Simulation summary

Crystal	Theory	Remark	Work of separation [J/m²]
Ibam V6Si5(010) on P63mc AlN(10-10)	r²SCAN+rVV10	this method failed a lab check: work of separation	2.36